Calculated properties

LuLiOS [P4/nmm, tetragonal]; r2SCAN+rVV10; ΔE$_{f}$ -2.7 eV atom⁻¹
MoTiNa$_{2}$O$_{6}$ [R3, rhombohedral]; r2SCAN; ΔE$_{f}$ -2.5 eV atom⁻¹
SnBaAg$_{2}$S$_{4}$ [I222, orthorhombic]; HSE06; computed E$_{g}$^dir 2.08 eV; crystallographic density D$_{x}$ 4.85 g/cm³; energy relative to competing phases -48 meV atom⁻¹; vs observed: density 5.003 g/cm³ (orthorhombic, single crystal, X-ray density)
Ag2NiCl4 [Cmmm]; r2SCAN+U; computed band gap 1.7 eV
GaNaSe$_{2}$ [I$\bar{4}$2d, tetragonal]; PBE; net magnetic moment μ 0.0 μ_B/atom
Cr$_{2}$PoO$_{6}$ [C2/c, monoclinic]; r2SCAN+rVV10; net magnetic moment μ 0.0 μ_B/atom
TlLiO [P3m1, trigonal]; r2SCAN; computed E$_{g}$^dir 2.04 eV
Ce2GdSi6 [P6/mmm]; r2SCAN; crystallographic density D$_{x}$ 5.69 g/cm³; energy relative to competing phases 15 meV atom⁻¹; cohesive energy per atom 5.08 eV atom⁻¹; DOS at the Fermi level 0.69 per eV per atom
Co$_{2}$Y$_{2}$H$_{9}$ [C2/m, monoclinic]; r2SCAN; volume per atom 8 Å3/atom
Ga$_{2}$Cd$_{4}$Pt$_{3}$ [I4/mmm, tetragonal]; r2SCAN; volume per atom 20 Å3/atom
UBaF$_{6}$ [C2, monoclinic]; r2SCAN; volume per atom 15 Å3/atom
Ni$_{3}$Cu$_{2}$O$_{5}$ [C2/m, monoclinic]; PBE+U; computed E$_{g}$^dir 0.51 eV
double perovskite InBa$_{2}$SbO$_{6}$; an optimally tuned hybrid with spin-orbit coupling; computed band gap 3.4 eV
CoCrSi [P3m1, trigonal]; PBEsol; volume per atom 11 Å3/atom
ZnRh$_{2}$O$_{4}$ (zinc rhodium oxide) [Fd$\bar{3}$m, cubic]; PBE; ΔE$_{f}$ -0.9 eV atom⁻¹
AcLuO$_{3}$ [Imma, orthorhombic]; HSE06; net magnetic moment μ 0.0 μ_B/atom
EuAg$_{2}$SiSe$_{4}$ [I222, orthorhombic]; r2SCAN+rVV10; volume per atom 24 Å3/atom
Mo$_{5}$O$_{14}$Cl$_{2}$ [Pc, monoclinic]; r2SCAN+rVV10; modulus of rigidity (G) 26 GPa; Young's modulus of elasticity 58 GPa
TlNaS$_{2}$ [R$\bar{3}$m, rhombohedral]; r2SCAN; crystallographic density D$_{x}$ 5.44 g/cm³; energy relative to competing phases 6 meV atom⁻¹; cohesive energy per atom 2.95 eV atom⁻¹
Mg2ZnP2 [P-3m1]; HSE06; computed E$_{g}$^dir 2.41 eV
TaI$_{3}$Br [Cm, monoclinic]; r2SCAN+rVV10; ΔE$_{f}$ -0.7 eV atom⁻¹
La2Fe13Si4 [C2/m]; PBE; ΔE$_{f}$ -0.2 eV atom⁻¹
ZrIn$_{2}$Br$_{6}$ [P4/mnc, tetragonal]; PBE; net magnetic moment μ 0.0 μ_B/atom
FePSe [P2$_{1}$/c, monoclinic]; r2SCAN; crystallographic density D$_{x}$ 6.36 g/cm³; energy relative to competing phases 121 meV atom⁻¹; cohesive energy per atom 3.79 eV atom⁻¹; vs observed: density 6.2 g/cm³ (arsenopyrite type, 298 K, X-ray density)
Ag$_{2}$TeS$_{3}$ [Cc, monoclinic]; PBE; crystallographic density D$_{x}$ 4.92 g/cm³; energy relative to competing phases 0 meV atom⁻¹; cohesive energy per atom 2.81 eV atom⁻¹
FeTl$_{4}$CsO$_{4}$ [I$\bar{4}$, tetragonal]; PBE; net magnetic moment μ 0.0 μ_B/atom
Be$_{5}$K$_{2}$C$_{3}$N$_{8}$ [Pmm2, orthorhombic], compare: mixture; PBE against the same mixture; PBE decomposition energy E$_{d}$ (compound minus competing-phase mixture) -19 meV atom⁻¹
MnCoF$_{4}$ [Cm, monoclinic]; r2SCAN+U; computed band gap 3.3 eV
Cr$_{3}$KO$_{2}$N$_{2}$ [R$\bar{3}$m, rhombohedral]; r2SCAN; ΔE$_{f}$ -1.5 eV atom⁻¹
KMgInSb2 [I-4m2]; r2SCAN+rVV10, from the elastic constants; polycrystalline longitudinal sound velocity 2.93 km/s; transverse elastic wave velocity v$_{t}$ of the polycrystalline material 1.51 km/s; Debye temperature (T$_{D}$) derived from the elastic tensor 146 K
La2TeF4 [R-3m]; r2SCAN+U; ΔE$_{f}$ -3.9 eV atom⁻¹
Mn5FeC3 [P21]; r2SCAN; volume per atom 10 Å3/atom